WAl12 (Im-3), Be substituting for Al, 2.08% Be; r2SCAN; cell length a 7.522 Å; average distance from the impurity site to the 11 nearest atoms 2.744 Å; ΔV/V (per-atom volumes) -0.642 %
Cu₂Nb, film with its surfaces parallel to the (110) planes, ~10 Å thick ({100} of the parent cubic lattice); PBEsol; cell length a 3.827 Å; b 11.00 Å; ⟨d_NN⟩ 2.512 Å; distance between the outermost atomic planes 7.543 Å
Cr₂CoTe₄ (C2/m); r2SCAN; cell length a 13.54 Å; b 4.031 Å; lattice parameter c 6.896 Å; density 6.888 g/cm³; ⟨d_NN⟩ 2.713 Å; lattice angle β of the conventional cell 120.4 °
rocksalt CdTe; r2SCAN; cell length a 6.087 Å; density 7.070 g/cm³; ⟨d_NN⟩ 3.043 Å; average nearest-neighbor distance around Cd (CN = 6) 3.043 Å; vs experiment: CdTe (cubic, F-43m): density 5.86 g/cm³
Ba₂NH (R3m); r2SCAN; cell length a 3.939 Å; lattice parameter c 21.04 Å
SnPb₅S₅Se (P3m1), Ag atom occupying a Sn lattice site, 1/4 substitution; r2SCAN; cell length a 4.205 Å; lattice parameter c 20.65 Å; average distance from the impurity site to the 6 nearest atoms 2.909 Å; ΔV/V (per-atom volumes) -1.630 %
Hf₂S (P6₃/mmc), Cd atom occupying a Hf lattice site, 1/16 substitution; r2SCAN; cell length a 3.378 Å; lattice parameter c 11.83 Å; average distance from the impurity site to the 3 nearest atoms 2.884 Å; ΔV/V (per-atom volumes) 0.506 %
Ag₅Au (P6̄2m); r2SCAN; cell length a 5.013 Å; lattice parameter c 4.783 Å; density 11.74 g/cm³; ⟨d_NN⟩ 2.891 Å; minimum distance between any two atoms 2.887 Å
Zr2Si (I4/mcm), In substituting for Zr, 1 in 16; r2SCAN; cell length a 6.638 Å; lattice parameter c 5.290 Å; average distance from the impurity site to the 15 nearest atoms 3.247 Å; ΔV/V (per-atom volumes) 0.134 %
TaCo2B4 (Immm); r2SCAN; cell length a 3.027 Å; b 3.120 Å; lattice parameter c 12.37 Å; density 9.722 g/cm³; ⟨d_NN⟩ 1.929 Å; minimum distance between any two atoms 1.786 Å
Co₆NbTi (Fm3̄m), Zr atom occupying a Ti lattice site, 1/4 substitution; r2SCAN; cell length a 7.179 Å; average distance from the impurity site to the 12 nearest atoms 2.596 Å; ΔV/V (per-atom volumes) 1.432 %
SrBa₄Te₅ (R3̄m), Se atom occupying a Te lattice site (site 2 of 3), 1/20 substitution; r2SCAN; cell length a 4.929 Å; lattice parameter c 60.40 Å; average distance from the impurity site to the 6 nearest atoms 3.415 Å; ΔV/V (per-atom volumes) -0.858 %
Si2GeSn (Pmm2); PBEsol; cell length a 4.022 Å; b 4.083 Å; lattice parameter c 11.62 Å
Co2NiCu3 (P3m1); PBEsol; cell length a 2.468 Å; lattice parameter c 24.65 Å
CuMgP (P4/nmm); HSE06; cell length a 3.837 Å; lattice parameter c 6.170 Å; density 4.344 g/cm³; ⟨d_NN⟩ 2.496 Å; minimum distance between any two atoms 2.459 Å
WTaSe₂Te₂ (P3m1); r²SCAN+rVV10; cell length a 3.492 Å; lattice parameter c 27.20 Å